{"formula": "Ta₄V₃", "sg": "P6/mmm", "xc": "HSE06", "formation energy [eV atom⁻¹]": -0.08}
{"formula": "IrCuAl₃", "sg": "I4mm", "xc": "HSE06", "formation energy [eV atom⁻¹]": -0.48}
{"formula": "AgCd₂InO₄", "sg": "I4̄2m", "xc": "HSE06", "formation energy [eV atom⁻¹]": -0.97}
{"formula": "Cd₅Hg₂S₆Se", "sg": "Imm2", "xc": "PBEsol", "formation energy [eV atom⁻¹]": -0.51}
{"formula": "RbNaLiP", "sg": "R3m", "xc": "r2SCAN", "formation energy [eV atom⁻¹]": -0.49}
{"formula": "In₆Te₃Se₂S", "sg": "P1", "xc": "r2SCAN", "remark": "doubtful: it includes the strain energy of another functional's geometry", "formation energy [eV atom⁻¹]": -0.52}
{"formula": "ordered Sn₃.₅Si₂.₅C", "sg": "R3m", "xc": "r2SCAN", "formation energy [eV atom⁻¹]": 0.57}
{"formula": "Ti2NbCu", "sg": "Fm-3m", "xc": "OFR2", "formation energy [eV atom⁻¹]": 0.03}
{"formula": "Cu2MgSiTe4", "sg": "I-42m", "xc": "PBEsol", "formation energy [eV atom⁻¹]": -0.23}
{"formula": "LaPdP", "sg": "P63/mmc", "xc": "PET-OMat-S (machine-learned potential)", "formation energy [eV atom⁻¹]": -1.32}
{"formula": "ordered Cs₀.₅Na₀.₅GeH₃", "sg": "Pm", "xc": "PBEsol", "formation energy [eV atom⁻¹]": -0.10}
{"formula": "Na₆TePo₂", "sg": "Immm", "xc": "PBEsol", "formation energy [eV atom⁻¹]": -0.80}
{"formula": "Cs₂KPdCl₅F", "sg": "Cm", "xc": "PBEsol", "formation energy [eV atom⁻¹]": -1.57}
{"formula": "Rh5Au4", "sg": "I4/mmm", "xc": "HSE06", "formation energy [eV atom⁻¹]": 0.22}
{"formula": "InAl₅Sb₆", "sg": "C222", "xc": "WC", "remark": "doubtful: it includes the strain energy of another functional's geometry", "formation energy [eV atom⁻¹]": -0.12}
{"formula": "Cu2AlSi2", "sg": "P-3m1", "xc": "OFR2", "formation energy [eV atom⁻¹]": 0.12}
{"formula": "ZrPt₆Si₄", "sg": "P6̄m2", "xc": "PBEsol", "formation energy [eV atom⁻¹]": -0.82}
{"formula": "ordered SrGa₁.₅Al₀.₅", "sg": "Cm", "xc": "HSE06", "formation energy [eV atom⁻¹]": -0.46}
{"formula": "Ta₆CN₅", "sg": "R32", "xc": "LDA", "formation energy [eV atom⁻¹]": -1.60}
{"formula": "Pb2MgN6C6O6", "sg": "R-3", "xc": "MACE-MPA-0 (machine-learned potential)", "formation energy [eV atom⁻¹]": -0.89}
{"formula": "Pd₄Au", "sg": "C2/m", "xc": "HSE06", "formation energy [eV atom⁻¹]": -0.03}
{"formula": "CSi2Ge2", "sg": "Cm", "xc": "PET-MAD-S 1.6 (machine-learned potential)", "formation energy [eV atom⁻¹]": 0.27}
{"formula": "TiSe₃ (titanium triselenide)", "sg": "Cmcm", "xc": "r²SCAN+D3(BJ)", "formation energy [eV atom⁻¹]": -0.96}
{"formula": "KNaLiAlH₆", "sg": "F4̄3m", "xc": "PBEsol", "formation energy [eV atom⁻¹]": -0.27}